At the BEEF-vdW level, the calcium iron iridium germanide CaFeIrGe2 (I-4m2, #119) shows a magnetic moment of 0.20 μB/atom.

At the DFT (LDA) level, Nb2MoSiGe5 (C2, #5) shows an electronic density of states near the Fermi level (within about 0.2 eV) of 0.377 states/eV per atom.